Simulation summary

| compound | space group | system | method | remark | result |
|---|---|---|---|---|---|
| α-quartz SiO2 | P3221 | fluorine–hydrogen complex (F_i–H_i), charge +1, spin 1/2, about C1 symmetry, nucleus: Si with 4 O at 1.60 to 1.81 Å and 1 F at 1.63 Å, 1.81 Å from the atom with the most spin | HSE | HSE06, which gave the structure, may spread the hole too far; the isotropic part lacks core polarization | eigenvalue of A(²⁹Si) closest to zero 19.5 MHz; ²⁹Si principal hyperfine coupling constant (intermediate in magnitude) 22.4 MHz; largest-magnitude principal value of the ²⁹Si hyperfine tensor 22.6 MHz |
| underdense amorphous InGaZnO4 of density 5.24 g/cm³ | - | Ga atom (bonded to 4 O; 2.92 Å from the defect) at interstitial H (charge +1; as a hydroxyl; nearest metals Ga at 2.5 Å, Ga at 2.6 Å, Zn at 2.6 Å, In at 2.7 Å and Ga at 2.9 Å) | LAK on r2SCAN geometries | such values missed their lab check; a learned potential made the glass | ⁷¹Ga quadrupolar coupling constant C_Q 17.1 MHz |